Simulation summary

Calculations on Al1 Na1 Te2 (space group I4/mcm, tetragonal) (1 GPa) with PBE yield a theoretical smallest direct gap of 1.388 eV.

With HSE06@PBE, we obtain for WTeMo2O12 (space group Cm) a theoretical E<sub>gap</sub> of 2.35 eV.